Simulation summary

According to effective-mass theory with HSE06 parameters and dopant level, −0.2%-strained Si containing 5×10¹⁶ Bi atoms/cm³ has an E_b of 47.8 meV and a r.m.s. radius of 2.42 nm.